| formula | symmetry | method | 44 component of the elastic stiffness tensor in Voigt notation [GPa] | 55 component of the elastic stiffness tensor in Voigt notation [GPa] | 66 component of the elastic stiffness tensor in Voigt notation [GPa] |
|---|---|---|---|---|---|
| orthorhombic Ag3 Al8 La3 | Immm | r2SCAN | 66.6 | 50.9 | 73.4 |